{"formula": "B2 ScAg", "sg": "Pm-3m", "xc": "RPBE", "N(E) within ~0.2 eV of E_F [states/eV per atom]": 0.875, "avg. Fermi velocity v_F [10⁵ m/s]": 4.216, "second-order elastic constant C11 [GPa]": 109.2}
{"formula": "RuCoNiSi6", "sg": "I4mm", "xc": "WC", "N(E) within ~0.2 eV of E_F [states/eV per atom]": 0.396}
{"formula": "Si4Ge3C", "sg": "P-43m", "xc": "r²SCAN", "remark": "doubtful", "N(E) within ~0.2 eV of E_F [states/eV per atom]": 0.034}
{"formula": "Na₃Bi₂", "sg": "C2/c, No. 15", "xc": "vdW-DF-cx", "remark": "doubtful", "N(E) within ~0.2 eV of E_F [states/eV per atom]": 0.299}
{"formula": "CaSrTa₂O₆", "sg": "P4/mmm, No. 123", "xc": "GGA-PBEsol", "N(E) within ~0.2 eV of E_F [states/eV per atom]": 0.233, "G_VRH [GPa]": 70.69, "Young's modulus (Voigt–Reuss–Hill average) [GPa]": 189.8, "second-order elastic constant C11 [GPa]": 424.9, "second-order elastic constant C12 [GPa]": 86.00, "second-order elastic constant C13 [GPa]": 89.85}
{"formula": "Sn₂SSe₃", "case": "two-dimensional crystal, lattice fixed to that of Mo₂SSe₃", "xc": "GGA-PBEsol", "remark": "doubtful", "N(E) within ~0.2 eV of E_F [states/eV per atom]": 0.321}
{"formula": "AlMoCo₆", "sg": "P4/mmm, No. 123", "xc": "RPBE", "N(E) within ~0.2 eV of E_F [states/eV per atom]": 1.249, "spin polarization P close to the Fermi level [%]": -46.42, "largest local magnetic moment (spin contribution) [μ_B]": 1.236}
{"formula": "WSe₃", "sg": "Cmcm, No. 63", "xc": "r²SCAN", "N(E) within ~0.2 eV of E_F [states/eV per atom]": 0.408}
{"formula": "Ni", "sg": "Fm-3m", "xc": "r²SCAN", "N(E) within ~0.2 eV of E_F [states/eV per atom]": 1.317, "avg. Fermi velocity v_F [10⁵ m/s]": 3.353, "spin polarization P close to the Fermi level [%]": -78.25, "G_VRH [GPa]": 107.0, "Young's modulus (Voigt–Reuss–Hill average) [GPa]": 277.3, "second-order elastic constant C11 [GPa]": 316.0, "expt.": "shear modulus = 80 GPa, Young's modulus = 205 GPa (fcc, 288 K), C11 = 246.5 GPa (fcc)"}
{"formula": "Au₃CuSn₄", "sg": "P2/m, No. 10", "case": "uniaxially strained by -1.5% along [001]", "xc": "r²SCAN", "N(E) within ~0.2 eV of E_F [states/eV per atom]": 0.319, "E_strain [meV atom⁻¹]": 0.719, "stress along the uniaxial loading direction (positive for tension) [GPa]": -0.791}
{"formula": "CsCl-type BeNi", "xc": "revPBE", "N(E) within ~0.2 eV of E_F [states/eV per atom]": 0.490, "avg. Fermi velocity v_F [10⁵ m/s]": 4.443, "isotropically averaged Drude plasma energy [eV]": 6.401, "ρ × λ (directional average) [10⁻¹⁶ Ω m²]": 6.844}
{"formula": "MoWO₅", "sg": "I4mm, No. 107", "case": "at 20 gigapascals", "xc": "r²SCAN", "N(E) within ~0.2 eV of E_F [states/eV per atom]": 0.450}
{"formula": "Au3Cu3Bi2", "sg": "Amm2", "case": "on the lattice of Au3Cu3Sn2", "xc": "DFT-LDA", "N(E) within ~0.2 eV of E_F [states/eV per atom]": 0.312}
{"formula": "CoCuAl₂", "sg": "P2/m, No. 10", "xc": "GGA-PBE", "N(E) within ~0.2 eV of E_F [states/eV per atom]": 0.552, "avg. Fermi velocity v_F [10⁵ m/s]": 4.229}
{"formula": "VO₂", "sg": "I4₁/amd, No. 141", "xc": "GGA-PBEsol", "N(E) within ~0.2 eV of E_F [states/eV per atom]": 0.631, "spin polarization P close to the Fermi level [%]": 94.71, "largest local magnetic moment (spin contribution) [μ_B]": 1.049}
{"formula": "CoNi₃Si₄", "sg": "R3, No. 146", "case": "+4.5% shear deformation between [0001] and [11-20]", "xc": "GGA-PBE", "N(E) within ~0.2 eV of E_F [states/eV per atom]": 0.315, "E_strain [meV atom⁻¹]": 5.433, "shearing stress [GPa]": 3.268}
{"formula": "MoAs", "sg": "P63/mmc", "case": "on the lattice of CrAs", "xc": "GGA-PBE", "N(E) within ~0.2 eV of E_F [states/eV per atom]": 1.141, "avg. Fermi velocity v_F [10⁵ m/s]": 3.208}
{"formula": "MnCoNi₆", "sg": "R-3m, No. 166", "xc": "GGA-PBEsol", "N(E) within ~0.2 eV of E_F [states/eV per atom]": 1.352, "spin polarization P close to the Fermi level [%]": -37.09, "largest local magnetic moment (spin contribution) [μ_B]": 2.984}
{"formula": "rhombohedral Bi", "case": "at 1.5 gigapascals", "xc": "GGA-PBE", "remark": "doubtful", "N(E) within ~0.2 eV of E_F [states/eV per atom]": 0.068, "isotropically averaged Drude plasma energy [eV]": 2.118, "unscreened plasma energy in the basal plane [eV]": 2.288, "intraband plasma energy for polarisation parallel to the c axis [eV]": 1.730, "ρ × λ (directional average) [10⁻¹⁶ Ω m²]": 86.57, "ab-plane ρ × λ [10⁻¹⁶ Ω m²]": 75.98}
{"formula": "FeCo₂Sn₃", "sg": "Cmmm, No. 65", "case": "+1% strain along the [100] axis, no transverse cell relaxation", "xc": "GGA-PBEsol", "N(E) within ~0.2 eV of E_F [states/eV per atom]": 1.062, "spin polarization P close to the Fermi level [%]": -56.88, "largest local magnetic moment (spin contribution) [μ_B]": 1.477, "E_strain [meV atom⁻¹]": 1.180, "stress along the uniaxial loading direction (positive for tension) [GPa]": 2.301}
{"formula": "VW₂CN₂", "sg": "Cm, No. 8", "case": "+3% equibiaxial strain in (010)", "xc": "GGA-PBEsol", "N(E) within ~0.2 eV of E_F [states/eV per atom]": 0.372, "E_strain [meV atom⁻¹]": 45.24, "mean in-plane stress σ_∥ (positive = tensile) [GPa]": 24.59}
{"formula": "FePtNi₆", "sg": "Fm-3m, No. 225", "case": "-4.5% strain along the [111] axis, no transverse cell relaxation", "xc": "GGA-PBEsol", "N(E) within ~0.2 eV of E_F [states/eV per atom]": 1.097, "spin polarization P close to the Fermi level [%]": -65.08, "largest local magnetic moment (spin contribution) [μ_B]": 2.918, "E_strain [meV atom⁻¹]": 34.31, "stress along the uniaxial loading direction (positive for tension) [GPa]": -22.93}
{"formula": "ScBN₂", "sg": "Pmma, No. 51", "case": "lattice fixed to that of AlBN₂", "xc": "DFT-LDA", "N(E) within ~0.2 eV of E_F [states/eV per atom]": 0.179}
{"formula": "ZrTiInN", "sg": "P-6m2", "case": "-2.25% biaxial strain in the (0001) plane", "xc": "GGA-PBE", "N(E) within ~0.2 eV of E_F [states/eV per atom]": 0.453, "E_strain [meV atom⁻¹]": 13.34, "mean in-plane stress σ_∥ (positive = tensile) [GPa]": -6.374}
{"formula": "CoCu3", "sg": "Cmmm", "case": "+3% uniaxial strain along [100]", "xc": "WC", "N(E) within ~0.2 eV of E_F [states/eV per atom]": 0.686, "avg. Fermi velocity v_F [10⁵ m/s]": 3.368, "spin polarization P close to the Fermi level [%]": -49.53, "largest local magnetic moment (spin contribution) [μ_B]": 1.356}
{"formula": "CdSe", "sg": "Fm-3m", "xc": "PW91", "remark": "doubtful", "N(E) within ~0.2 eV of E_F [states/eV per atom]": 0.190}
{"formula": "RuO2", "sg": "P42/mnm", "case": "+2.4% biaxial strain in the (001) plane, other dimensions held", "xc": "r²SCAN", "N(E) within ~0.2 eV of E_F [states/eV per atom]": 0.548}
{"formula": "Hf2TiMoSi4", "sg": "Pmmm", "case": "at 8 GPa", "xc": "r²SCAN", "N(E) within ~0.2 eV of E_F [states/eV per atom]": 0.530}
{"formula": "ZrNbMo₂Si₄", "sg": "Pmmm, No. 47", "xc": "WC", "N(E) within ~0.2 eV of E_F [states/eV per atom]": 0.570}
{"formula": "VRh₂Sn", "sg": "I4/mmm, No. 139", "case": "-0.5% equibiaxial strain in (001)", "xc": "GGA-PBEsol", "N(E) within ~0.2 eV of E_F [states/eV per atom]": 0.814, "avg. Fermi velocity v_F [10⁵ m/s]": 2.231, "spin polarization P close to the Fermi level [%]": 71.31, "largest local magnetic moment (spin contribution) [μ_B]": 1.020, "E_strain [meV atom⁻¹]": 0.713, "mean in-plane stress σ_∥ (positive = tensile) [GPa]": -1.468}
{"formula": "HfTiTe₄", "sg": "P-4m2, No. 115", "xc": "revPBE+U", "remark": "doubtful", "N(E) within ~0.2 eV of E_F [states/eV per atom]": 0.169}
{"formula": "Au₃PTe₄", "sg": "I-42m, No. 121", "case": "lattice fixed to that of Cu₃PTe₄", "xc": "r²SCAN", "N(E) within ~0.2 eV of E_F [states/eV per atom]": 0.130}